Computed values

| Compound | Symmetry | Method | Volume [Å³/atom] |
|---|---|---|---|
| rhombohedral YbPSe₃ | R3̄ | r2SCAN+rVV10 | 26.2 |